DFT results

PBEsol gives a Na dopant on an In site in bixbyite In2O3 [Ia-3] (In position of site symmetry C2, defect charge -2) a Na self-force constant along the softest principal axis of 3.5 eV/Å², a Na self-force constant in the principal direction of intermediate stiffness of 5.2 eV/Å² and an on-site force constant of Na along the stiffest direction of 6.0 eV/Å².